sublimation Ga2(C11H23NO3)2(Me)2(s) → Ga2(C11H23NO3)2(Me)2(g) (C11H23NO3 has SMILES COCCN(CC(C)(C)[O-])CC(C)(C)[O-]), molecular crystal (hypothetical), prototype: Al analogue, space group: P-1, f.u. per primitive cell: 1 by r2SCAN-D4//rev-vdW-DF2 (remark: the same calculation in rev-vdW-DF2 missed its lab check on differences between like compounds) => electronic sublimation energy (no vibrational corrections) 179.5 kJ mol⁻¹, subl. enthalpy (298 K) 172.6 kJ mol⁻¹, D4 contribution to ΔE_sub (static) 116.7 kJ mol⁻¹
solid Al(C4H11N)(StBu)3 (C4H11N has SMILES CCN(C)C), molecular crystal, orthorhombic, Pbca, Z = 8 by r2SCAN-D4//rev-vdW-DF2 (remark: the same calculation in rev-vdW-DF2 missed its lab check on differences between like compounds) => electronic sublimation energy (no vibrational corrections) 125.1 kJ mol⁻¹, molar enthalpy of sublimation at T = 298 K, taken as the electronic sublimation energy minus 2RT 120.2 kJ mol⁻¹, D4 contribution to ΔE_sub (static) 84.4 kJ mol⁻¹